ωB97M(2)//PBE0-D3(BJ) gives the gas-phase reaction As(vinyl)3 → As(vinyl)2 + vinyl (remark: not checked against measurements) an enthalpy of bond dissociation at 298 K of 290.2 kJ/mol.

PBE0-D3(BJ)//ωB97X-D3(BJ) predicts that the gas-phase EI fragmentation pathway Ge(NCO)4 + e⁻ → [Ge(NCO)3]⁺ + NCO + 2e⁻ (remark: not checked against measurements) has an E_th (thermochemical, 0 K) of 12.14 eV.

r²SCAN gives the O vacancy in monoclinic hafnium(IV) oxide (oxygen position with coordination number 4, net defect charge +2) (remark: a lower structure may have been missed; this charge state may not be the stable one) a vacancy–O distance (4th nearest O atom) of 2.47 angstrom.

LDA on r²SCAN+rVV10 geometries gives the 180° domain wall on (10-10) in wurtzite Al0.750Yb0.250N (the zigzag inversion boundary IDB*, one random arrangement of 216 sites) (remark: not checked against measurements) a domain wall energy density of 140 mJ/m² and a mean energy barrier for one-step propagation of a planar domain wall of 388 mJ/m².

r²SCAN predicts that an extra Si atom in amorphous Ti42Si8N50 (relaxed from the largest voids, mean over sites) (remark: this method missed its lab check; a learned potential made the glass; other atoms move most in some hops; the glass settled further at some sites; single hops understate the barrier to diffusion) has a lowest single-hop migration barrier of 1.10 eV and a saddle-point solution energy of the lowest-barrier hop vs. bulk Si of 1.54 eV.

PBE0-D3(BJ)/SMD//B3LYP-D4 gives the aqueous etch step in which water, assisted by HF, cleaves the Si-Si bond of the Si cluster model Si(OH)3-SiH3 (with 3 extra explicit water molecules and 1 M etchant, via an associative route) (remark: this method missed its lab check; in ωB97M-V/SMD it lies below a neighboring minimum, so is no barrier from that side) a ΔG‡(TS1) vs. separated reactants (Si–O formation, 25 °C) of 74.4 kJ/mol.

r²SCAN+rVV10 predicts that Au_5 on low-temperature (α) cristobalite SiO2(101), 4.9 F·nm⁻² (lowest-energy 2D structure, lying flat) (remark: the flat form isn't level) has a shortest Au-Au distance in the cluster of 2.57 angstrom, a closest contact with a surface F atom of 2.81 angstrom, a total Bader charge of the cluster of 0.08 e, a Σm_Hirshfeld over the cluster atoms (spin only) of 1.0 Bohr magnetons and an adhesion energy of the cluster to the support, without cluster relaxation energy (positive = attractive) of 0.80 eV.

rev-vdW-DF2//r²SCAN+rVV10 predicts that the reaction Al* + 3 F* + 2 CH4(g) → Al vacancy + AlF(CH3)2(g) + 2 HF(g) at a top Al atom (originally bonded to 5 F) on α-AlF3(01-12), 5c site (in-plane supercell area: 1.92 nm2) (remark: r2SCAN+rVV10 missed its lab check on which materials etch) has an overall reaction energy per atom removed of 8.39 eV.

PBE0-D3(BJ) predicts that gaseous CoCl2(PH3) has a total dipole moment of 5.27 D, an ε_HOMO of -7.75 eV, a calculated ΔE_HOMO-LUMO of 4.71 eV, a zero-point energy (ZPE) of 76.1 kJ/mol, an absolute entropy at 298 K (standard state) of 387 J/(mol K) and a wavenumber of the strongest IR-active mode in the harmonic approximation of 456 cm⁻¹.

B3LYP-D4/C-PCM with no outer waters predicts that the uncharged aqueous species [Hf(C3H2O4)2(H2O)3] (distorted pentagonal bipyramidal, singlet, ligand bound by 4 carboxyl O; ligand, in any protonation state: malonate) has a d_min(Hf–O_carboxyl) of 2.064 angstrom, a Hf–O(ligand carboxyl) bond length (max.) of 2.131 angstrom, a min. Hf–water bond length of 2.247 angstrom and a longest Hf–O(aqua) distance of 2.267 angstrom.

ωB97X-D3(BJ) gives an intermediate of the gas-phase silylation PtCl2(CO)2 + SiH2Cl2 → Pt(SiHCl2)Cl(CO)2 + HCl (singlet, whose only reacting bonds are the old Pt-Cl and the new Pt-Si) a H-Cl bond distance (bond that forms during the reaction) of 2.71 angstrom and a Mayer bond order for the hydrogen–chlorine bond established in the course of the reaction of 0.03.

harmonic transition-state theory on rev-vdW-DF2 predicts that the reaction WOI2* → WOI* + I* on Si-terminated tetragonal WSi2(112) (remark: this method missed its lab check on barriers; no saddle, as the path falls straight to the products) has a log10 k_b (s⁻¹ per site, unit coverages) at 300 °C of 7.5.